Simulation summary

GaSb [F-43m, No. 216], Ga recoil, bonded to 4 Sb, 144-atom cell at 0 K, kicked along [-1 0.15 0.55], 46° from pointing at a bonded neighbour, on a line that passes 1.2 Å from the Sb atom 4.9 Å ahead by r²SCAN molecular dynamics (remark: not checked against measurements; the atoms were still rearranging at a trajectory's end; from the kinematics of one head-on collision with a free atom) => E_min of H ions to transfer E_d (any surviving defect) 422 eV, E_min of He ions to transfer E_d (any surviving defect) 115 eV, E_min of B ions to transfer E_d (any surviving defect) 51.0 eV, E_min of F ions to transfer E_d (any surviving defect) 35.2 eV, E_min of Ar ions to transfer E_d (any surviving defect) 25.6 eV, E_min of As ions to transfer E_d (any surviving defect) 23.7 eV
Sb2Te3, Sb recoil, tetradymite structure, bonded to 6 Te, 140-atom cell at 0 K, at r2SCAN+rVV10's lattice, kicked about 3° off [000-1], 49° from pointing at a bonded neighbour, on a line that passes 2.3 Å from the Sb atom 4.0 Å ahead by r²SCAN molecular dynamics (remark: not checked against measurements; from the kinematics of one head-on collision with a free atom) => E_min of H ions to transfer E_d (any surviving defect) 169 eV, E_min of He ions to transfer E_d (any surviving defect) 44.7 eV, E_min of B ions to transfer E_d (any surviving defect) 18.4 eV, E_min of F ions to transfer E_d (any surviving defect) 11.8 eV, E_min of Ar ions to transfer E_d (any surviving defect) 7.41 eV, E_min of As ions to transfer E_d (any surviving defect) 5.84 eV
HfO2, Hf recoil, monoclinic baddeleyite structure, axes a < b < c, β = 99°, bonded to 7 O, 192-atom cell at 0 K, kicked about 3° off [-100], 46° from pointing at a bonded neighbour, on a line that passes 0.9 Å from the O atom 3.4 Å ahead by r²SCAN molecular dynamics (remark: this method missed its lab check in oxides; from the kinematics of one head-on collision with a free atom) => E_min of H ions to transfer E_d (any surviving defect) 2010 eV, E_min of He ions to transfer E_d (any surviving defect) 522 eV, E_min of B ions to transfer E_d (any surviving defect) 208 eV, E_min of F ions to transfer E_d (any surviving defect) 129 eV, E_min of Ar ions to transfer E_d (any surviving defect) 74.9 eV, E_min of As ions to transfer E_d (any surviving defect) 53.8 eV
BN, N recoil, hexagonal BN structure, bonded to 3 B, 192-atom cell at 0 K, at r2SCAN+rVV10's lattice, kicked about 3° off [0001], 88° from pointing at a bonded neighbour, on a line that passes 0.2 Å from the B atom 3.2 Å ahead by r²SCAN molecular dynamics (remark: not checked against measurements; from the kinematics of one head-on collision with a free atom) => E_min of H ions to transfer E_d (any surviving defect) 124 eV, E_min of He ions to transfer E_d (any surviving defect) 45.0 eV, E_min of B ions to transfer E_d (any surviving defect) 31.6 eV, E_min of F ions to transfer E_d (any surviving defect) 31.8 eV, E_min of Ar ions to transfer E_d (any surviving defect) 40.5 eV, E_min of As ions to transfer E_d (any surviving defect) 58.6 eV